Calculated properties

diamond-cubic Ge in Fd-3m, vacancy of Ge next to interstitial H, at the measured lattice, charge -1 by r2SCAN meta-GGA (remark: the ground state's spin is unsure) → Bader charge of Ge (mean over 2 atoms 3.9 Å from the defect's centre) -0.01 e, Bader charge of Ge (mean over 2 atoms 4.0 Å from the defect's centre) -0.03 e, Bader charge of Ge (one atom 4.3 Å from the defect's centre) -0.03 e, Bader charge of Ge (one atom 4.4 Å from the defect's centre) -0.03 e, Bader charge of Ge (one atom 5.3 Å from the defect's centre) -0.02 e